First-principles data

r²SCAN with semicore states gives an O atom (bonded to 4 In at 2.22 to 2.47 Å) in amorphous In2O3 (quenched structure 4, no defects) (remark: such values missed their lab check; a learned potential made the glass) a C_Q (e²qQ/h) of ¹⁷O of -2.74 MHz. HSE06 on r²SCAN geometries predicts that an O atom (bonded to 1 In, 1 Ga and 2 Zn; 3.55 Å from the defect) at an O vacancy holding one H (charge -1; as H on metal; the missing O was bonded to 2 In and 1 Ga; nearest metals Ga at 1.7 Å, In at 2.1 Å, Zn at 2.7 Å, In at 3.4 Å and Zn at 3.5 Å) in amorphous mixed oxide of indium, gallium and zinc in the atomic proportions 4:2:3 (remark: such values missed their lab check; a learned potential made the glass; it may ionize in a larger cell; metals trap two of the electrons, and in HSE06 such forms are almost never as stable as charge +1; includes a lasting rearrangement of the glass) has a C_Q (e²qQ/h) of ¹⁷O of -3.30 MHz. r²SCAN with semicore states predicts that an O atom (bonded to 2 Ga and 1 Zn at 1.85 to 1.91 Å) in amorphous mixed oxide of indium, gallium and zinc in the atomic proportions 2:1:3 (quenched structure 1, no defects) (remark: such values missed their lab check; a learned potential made the glass) has a C_Q (e²qQ/h) of ¹⁷O of 4.93 MHz. r2SCAN meta-GGA predicts that an O atom (bonded to 1 In, 1 Ga and 1 Zn; 3.06 Å from the defect) at interstitial H (charge -1; as H on metal; nearest metals Zn at 1.7 Å, Zn at 1.7 Å, Ga at 2.8 Å, Zn at 3.4 Å and Ga at 3.5 Å) in amorphous InGaZnO4 (remark: such values missed their lab check; a learned potential made the glass; usually not the lowest form at this charge; includes a lasting rearrangement of the glass) has a C_Q (e²qQ/h) of ¹⁷O of 5.59 MHz and a quadrupolar asymmetry parameter η_Q of 0.40. HSE06 on r²SCAN geometries gives an O atom (bonded to 2 Ga and 1 Zn; 2.79 Å from the defect) at an O vacancy holding one H (charge -1; as H on metal; the missing O was bonded to 1 In, 1 Ga and 2 Zn; nearest metals Ga at 1.5 Å, In at 1.9 Å, Zn at 2.2 Å, In at 3.0 Å and In at 3.6 Å) in amorphous mixed oxide of indium, gallium and zinc in the atomic proportions 2:1:2 (remark: such values missed their lab check; a learned potential made the glass; metals trap two of the electrons, and in HSE06 such forms are almost never as stable as charge +1) a C_Q (e²qQ/h) of ¹⁷O of 5.17 MHz. HSE06 on r²SCAN geometries gives an O atom (bonded to 2 In and 1 Zn; 2.78 Å from the defect) at an O vacancy holding two H (charge 0; as two H on metals; the missing O was bonded to 1 Ga and 3 Zn; nearest metals Zn at 1.7 Å, Zn at 1.9 Å, Zn at 1.9 Å, Ga at 2.4 Å and In at 3.5 Å) in amorphous mixed oxide of indium, gallium and zinc in the atomic proportions 1:2:1 (remark: such values missed their lab check; a learned potential made the glass; includes a lasting rearrangement of the glass) a C_Q (e²qQ/h) of ¹⁷O of 5.81 MHz. HSE06 on r²SCAN geometries gives an O atom (bonded to 3 Ga; 2.83 Å from the defect) at interstitial H (charge -1; as H on metal; nearest metals Ga at 1.5 Å, Ga at 2.7 Å, Ga at 2.9 Å, Ga at 3.1 Å and Ga at 3.4 Å) in amorphous Ga2O3 (remark: such values missed their lab check; a learned potential made the glass; usually not the lowest form at this charge) a C_Q (e²qQ/h) of ¹⁷O of 5.85 MHz. r2SCAN meta-GGA gives an O atom (bonded to 2 Ga and 1 Zn; 2.93 Å from the defect) at an O vacancy (charge 0; the missing O was bonded to 2 Ga and 1 Zn; nearest metals Ga at 1.5 Å, Ga at 1.8 Å, Ga at 3.2 Å, Zn at 3.3 Å and Zn at 3.4 Å) in amorphous mixed oxide of indium, gallium and zinc in the atomic proportions 1:1:2 (remark: such values missed their lab check; a learned potential made the glass; includes a lasting rearrangement of the glass) a C_Q (e²qQ/h) of ¹⁷O of -5.80 MHz and a quadrupolar asymmetry parameter η_Q of 0.81. r2SCAN meta-GGA gives an O atom (of a hydroxyl; neighbours Ga at 1.90 Å (which has 4 O), Ga at 1.96 Å (4 O); H at 0.995 Å; 0.99 Å from the defect) at an O vacancy holding two H (charge +2; as one H on metal and a hydroxyl; the missing O was bonded to 2 In and 1 Ga; nearest metals Ga at 1.9 Å, In at 2.1 Å, In at 2.2 Å, Ga at 3.2 Å and Ga at 3.2 Å) in amorphous In-Ga-Zn oxide (In:Ga:Zn = 1:3:2) (remark: such values missed their lab check; a learned potential made the glass) a C_Q (e²qQ/h) of ¹⁷O of 6.34 MHz and a quadrupolar asymmetry parameter η_Q of 0.38. r2SCAN meta-GGA gives an O atom (bonded to 2 In, 1 Ga and 1 Zn; 3.13 Å from the defect) at an O vacancy holding one H (charge +1; as H on metal; the missing O was bonded to 2 In and 1 Zn; nearest metals In at 1.8 Å, Zn at 1.9 Å, In at 2.1 Å, In at 3.3 Å and Zn at 3.4 Å) in amorphous mixed oxide of indium, gallium and zinc in the atomic proportions 3:1:1 (remark: such values missed their lab check; a learned potential made the glass; includes a lasting rearrangement of the glass) a C_Q (e²qQ/h) of ¹⁷O of -2.40 MHz and a quadrupolar asymmetry parameter η_Q of 0.27. LAK on r²SCAN geometries gives an O atom (bonded to 2 Ga and 1 Zn at 1.84 to 2.03 Å) (the higher in coupling of 2 such) in gallium zinc oxide (amorphous, 5 Ga per 1 Zn) (quenched structure 2, no defects) (remark: such values missed their lab check; a learned potential made the glass; the sign means little, as η is near 1) a C_Q (e²qQ/h) of ¹⁷O of 2.35 MHz. LAK on r²SCAN geometries predicts that an O atom (neighbours Zn at 1.83 Å (which has 3 O), In at 2.09 Å (5 O), In at 2.11 Å (6 O); 2.98 Å from the defect) at an O vacancy (charge +2; the missing O was bonded to 2 In and 2 Zn; nearest metals Zn at 1.9 Å, In at 2.2 Å, In at 2.3 Å, Zn at 2.5 Å and In at 3.6 Å) in amorphous In-Ga-Zn oxide (In:Ga:Zn = 3:1:2) (remark: such values missed their lab check; a learned potential made the glass) has a C_Q (e²qQ/h) of ¹⁷O of 3.89 MHz and a quadrupolar asymmetry parameter η_Q of 0.27. r²SCAN with semicore states predicts that an O atom (bonded to 1 Ga and 2 Zn at 1.92 to 1.94 Å) in gallium zinc oxide (amorphous, 1 Ga per 2 Zn) (quenched structure 2, no defects) (remark: such values missed their lab check; a learned potential made the glass) has a C_Q (e²qQ/h) of ¹⁷O of 5.03 MHz. HSE06 on r²SCAN geometries predicts that an O atom (bonded to 3 In; 3.22 Å from the defect) at an O vacancy holding one H (charge +1; as H on metal; the missing O was bonded to 3 In and 1 Zn; nearest metals In at 2.1 Å, In at 2.2 Å, Zn at 2.4 Å, In at 2.8 Å and In at 3.4 Å) in amorphous mixed oxide of indium, gallium and zinc in the atomic proportions 10:1:1 (remark: such values missed their lab check; a learned potential made the glass) has a C_Q (e²qQ/h) of ¹⁷O of -3.30 MHz. r²SCAN with semicore states gives an O atom (bonded to 2 In and 2 Zn at 1.92 to 2.25 Å) in amorphous mixed oxide of indium, gallium and zinc in the atomic proportions 5:1:6 (quenched structure 1, no defects) (remark: such values missed their lab check; a learned potential made the glass; the sign means little, as η is near 1) a C_Q (e²qQ/h) of ¹⁷O of -1.86 MHz. LAK on r²SCAN geometries predicts that an O atom (bonded to 4 In; 3.81 Å from the defect) at an O vacancy (charge 0; the missing O was bonded to 2 In and 2 Zn; nearest metals Zn at 1.6 Å, Zn at 1.8 Å, In at 1.9 Å, In at 2.8 Å and Zn at 2.9 Å) in indium zinc oxide (amorphous, 1 In per 3 Zn) (remark: such values missed their lab check; a learned potential made the glass) has a C_Q (e²qQ/h) of ¹⁷O of 3.32 MHz. r2SCAN meta-GGA gives an O atom (bonded to 2 In, 1 Ga and 1 Zn; 3.26 Å from the defect) at interstitial H (charge -1; as H on metal; nearest metals Zn at 1.5 Å, Ga at 2.1 Å, In at 2.6 Å, In at 3.2 Å and Ga at 3.5 Å) in amorphous mixed oxide of indium, gallium and zinc in the atomic proportions 2:1:1 (remark: such values missed their lab check; a learned potential made the glass; usually not the lowest form at this charge) a C_Q (e²qQ/h) of ¹⁷O of -3.96 MHz and a quadrupolar asymmetry parameter η_Q of 0.68. LAK on r²SCAN geometries predicts that an O atom (bonded to 3 In; 2.94 Å from the defect) at an O vacancy (charge 0; the missing O was bonded to 2 In and 1 Ga; nearest metals Ga at 1.7 Å, In at 1.9 Å, In at 2.0 Å, Ga at 3.7 Å and In at 3.7 Å) in indium gallium oxide (amorphous, 1 In per 1 Ga) (remark: such values missed their lab check; a learned potential made the glass; the structure isn't a minimum in HSE06) has a C_Q (e²qQ/h) of ¹⁷O of 3.98 MHz. r²SCAN with semicore states gives an O atom (bonded to 4 Zn at 1.89 to 2.00 Å) in gallium zinc oxide (amorphous, 1 Ga per 5 Zn) (quenched structure 1, no defects) (remark: such values missed their lab check; a learned potential made the glass) a C_Q (e²qQ/h) of ¹⁷O of -1.28 MHz. LAK on r²SCAN geometries predicts that an O atom (bonded to 2 In and 2 Zn; 3.36 Å from the defect) at interstitial H (charge +1; as a hydroxyl; nearest metals Ga at 2.5 Å, Zn at 2.6 Å, In at 2.8 Å, In at 2.8 Å and In at 3.0 Å) in amorphous mixed oxide of indium, gallium and zinc in the atomic proportions 2:2:1 (remark: such values missed their lab check; a learned potential made the glass) has a C_Q (e²qQ/h) of ¹⁷O of 3.10 MHz. HSE06 on r²SCAN geometries predicts that an O atom (bonded to 2 In and 2 Ga; 2.69 Å from the defect) at an O vacancy (charge 0; the missing O was bonded to 1 In and 3 Ga; nearest metals Ga at 1.3 Å, In at 2.2 Å, Ga at 2.4 Å, Ga at 3.0 Å and In at 3.5 Å) in indium gallium oxide (amorphous, 1 In per 5 Ga) (remark: such values missed their lab check; a learned potential made the glass) has a C_Q (e²qQ/h) of ¹⁷O of -3.73 MHz. LAK on r²SCAN geometries gives an O atom (bonded to 4 In; 3.99 Å from the defect) at an O vacancy holding two H (charge 0; as two H on metals; the missing O was bonded to 1 In and 2 Ga; nearest metals Ga at 1.9 Å, Ga at 2.0 Å, In at 2.3 Å, In at 3.2 Å and Ga at 3.2 Å) in amorphous In-Ga oxide (In:Ga = 3:1) (remark: such values missed their lab check; a learned potential made the glass) a C_Q (e²qQ/h) of ¹⁷O of 1.48 MHz. r2SCAN meta-GGA predicts that an O atom (neighbours Zn at 1.90 Å (which has 3 O), Ga at 1.93 Å (4 O), Zn at 1.95 Å (4 O), Zn at 2.21 Å (4 O); 2.63 Å from the defect) at an O vacancy holding one H (charge +1; as H on metal; the missing O was bonded to 1 Ga and 3 Zn; nearest metals Ga at 1.7 Å, Zn at 2.1 Å, Zn at 2.4 Å, Zn at 2.8 Å and Zn at 3.3 Å) in amorphous In-Ga-Zn oxide (In:Ga:Zn = 1:3:6) (remark: such values missed their lab check; a learned potential made the glass) has a C_Q (e²qQ/h) of ¹⁷O of 3.83 MHz and a quadrupolar asymmetry parameter η_Q of 0.39. LAK on r²SCAN geometries predicts that an O atom (bonded to 1 In, 1 Ga and 1 Zn; 3.19 Å from the defect) at an O vacancy holding two H (charge +2; as one H on metal and a hydroxyl; the missing O was bonded to 2 In and 1 Zn; nearest metals In at 1.9 Å, Zn at 2.3 Å, In at 2.6 Å, Ga at 2.9 Å and Ga at 3.3 Å) in amorphous mixed oxide of indium, gallium and zinc in the atomic proportions 3:2:1 (remark: such values missed their lab check; a learned potential made the glass) has a C_Q (e²qQ/h) of ¹⁷O of 3.62 MHz. HSE06 on r²SCAN geometries predicts that an O atom (bonded to 2 Ga and 1 Zn at 1.82 to 1.96 Å) in gallium zinc oxide (amorphous, 1 Ga per 1 Zn) (quenched structure 2, no defects) (remark: such values missed their lab check; a learned potential made the glass) has a C_Q (e²qQ/h) of ¹⁷O of 5.21 MHz. HSE06 on r²SCAN geometries predicts that an O atom (neighbours Zn at 1.87 Å (which has 4 O), Zn at 1.89 Å (4 O), Zn at 1.89 Å (5 O); 1.98 Å from the defect) at an O vacancy (charge +2; the missing O was bonded to 1 Ga and 3 Zn; nearest metals Zn at 1.8 Å, Zn at 2.3 Å, Zn at 2.3 Å, Ga at 2.3 Å and Ga at 3.2 Å) in amorphous mixed oxide of indium, gallium and zinc in the atomic proportions 1:1:4 (remark: such values missed their lab check; a learned potential made the glass; includes a lasting rearrangement of the glass) has a C_Q (e²qQ/h) of ¹⁷O of 3.74 MHz and a quadrupolar asymmetry parameter η_Q of 0.26.